DFT results

compound, symmetry, case, method, CBM depth below vacuum [eV]
FeBi₂SnO₆, P2₁/c, "(010) slab, 6.0 Å film", PBEsol+U, 3.4